Calculated properties

Zn₂HgBiI₃ (space group Pm, monoclinic) by DFT-PBEsol (remark: without LO-TO splitting) → top zone-centre optical mode 204 cm^-1
Na₂HgSiSe₄ (space group I-42m, tetragonal) by HISS (remark: without LO-TO splitting) → top zone-centre optical mode 427 cm^-1
orthorhombic cesium lead bromide by DFT-PBEsol (remark: without LO-TO splitting) → top zone-centre optical mode 145 cm^-1
BaCu₂SnS₂Se₂ (space group C2, monoclinic) by DFT-PBEsol (remark: without LO-TO splitting) → top zone-centre optical mode 342 cm^-1
Cd₄SnGeO₈ (space group C2/m, monoclinic), +1% biaxial strain in the (010) plane by DFT-HSE06 (remark: without LO-TO splitting) → top zone-centre optical mode 640 cm^-1
La₄Pt₄SbAs₃ (space group Imm2, orthorhombic) by MACE-MPA-0 (machine-learned potential) (remark: without LO-TO splitting) → top zone-centre optical mode 211 cm^-1
Au7Sn (space group Fm-3m) by DFT-PBEsol (remark: without LO-TO splitting) → top zone-centre optical mode 146 cm^-1
calcium telluride (CaTe) (space group P6₃/mmc, hexagonal), +0.5% uniaxial strain along [1-100] by DFT-PBEsol (remark: without LO-TO splitting) → top zone-centre optical mode 251 cm^-1
V₂NiSi₂ (space group Immm, orthorhombic) by DFT-r2SCAN (remark: without LO-TO splitting) → top zone-centre optical mode 550 cm^-1
In₃Ga₂Al₂As₇ (space group I-4m2, tetragonal) by DFT-PBEsol (remark: without LO-TO splitting) → top zone-centre optical mode 363 cm^-1
SrSn2N2 (space group R-3m) by rev-vdW-DF2 (remark: without LO-TO splitting) → top zone-centre optical mode 499 cm^-1
CaPdAg (space group Imma) by PET-OMat-S (machine-learned potential) (remark: without LO-TO splitting) → top zone-centre optical mode 216 cm^-1
ScPt₆Zn (space group P4/mmm, tetragonal) by PET-OMat-S (machine-learned potential) (remark: without LO-TO splitting) → top zone-centre optical mode 242 cm^-1
AlZrTa (space group Cmme, orthorhombic) by DFT-r2SCAN (remark: without LO-TO splitting) → top zone-centre optical mode 323 cm^-1
ZrRu2Sn (space group Fm-3m), -1% biaxial strain in the (001) plane by DFT-HSE06 (remark: without LO-TO splitting) → top zone-centre optical mode 233 cm^-1
V₂Sn (space group I4/mmm, tetragonal) by DFT-r2SCAN (remark: without LO-TO splitting) → top zone-centre optical mode 265 cm^-1
NaPbSeI (space group R3m, rhombohedral) by DFT-PBEsol (remark: without LO-TO splitting) → top zone-centre optical mode 151 cm^-1
GeC (space group P42/mnm), on the lattice of SiC by GAM (remark: without LO-TO splitting) → top zone-centre optical mode 975 cm^-1
MgPtPd₂ (space group P4/mmm, tetragonal), -2% biaxial strain in the (001) plane by PET-OMat-S (machine-learned potential) (remark: without LO-TO splitting) → top zone-centre optical mode 262 cm^-1
CaLiIn₅ (space group P4/mmm, tetragonal) by DFT-PBEsol (remark: without LO-TO splitting) → top zone-centre optical mode 354 cm^-1
InGaS₂ (space group P2₁/m, monoclinic), +2.4% biaxial strain in the (010) plane, other dimensions held by DFT-r2SCAN (remark: without LO-TO splitting) → top zone-centre optical mode 421 cm^-1
PtNi (space group R-3m, rhombohedral) by CHGNet 0.3.0 (machine-learned potential) (remark: without LO-TO splitting) → top zone-centre optical mode 205 cm^-1
Hg₅S₄Te (space group P3m1, trigonal) by DFT-PBEsol (remark: without LO-TO splitting) → top zone-centre optical mode 280 cm^-1
ZnTlAlSe₃Te (space group P1, triclinic), -1% biaxial strain in the (001) plane by PET-MAD-S 1.6 (machine-learned potential) (remark: without LO-TO splitting) → top zone-centre optical mode 350 cm^-1
Pb₂CdSnS₄ (space group R-3m, rhombohedral) by DFT (LDA) (remark: without LO-TO splitting) → top zone-centre optical mode 245 cm^-1
Pt₂S₃Te (space group P3m1, trigonal), +1.5% biaxial strain in the (0001) plane by r2SCAN+D3(BJ) (remark: without LO-TO splitting) → top zone-centre optical mode 324 cm^-1
Li₂CdSiSe₄ (space group I-4, tetragonal), -0.8% uniaxial strain along [100] by DFT-r2SCAN (remark: without LO-TO splitting) → top zone-centre optical mode 412 cm^-1
YSi2 (space group P6/mmm), +3.6% uniaxial strain along [1-100], other dimensions held by HISS (remark: without LO-TO splitting) → top zone-centre optical mode 414 cm^-1
MoPt2-type WPt₂ by rev-vdW-DF2 (remark: without LO-TO splitting) → top zone-centre optical mode 189 cm^-1
ThCr2Si2-type SrCo₂Si₂ (space group I4/mmm, tetragonal), +0.5% biaxial strain in the (001) plane by DFT-HSE06 (remark: without LO-TO splitting) → top zone-centre optical mode 401 cm^-1
ScInZnSe3 (space group Cmcm), -1% biaxial strain in the (010) plane by DFT-PBEsol (remark: without LO-TO splitting) → top zone-centre optical mode 265 cm^-1
MgAgZn2 (space group I4/mmm) by PET-MAD-S 1.6 (machine-learned potential) (remark: without LO-TO splitting) → top zone-centre optical mode 252 cm^-1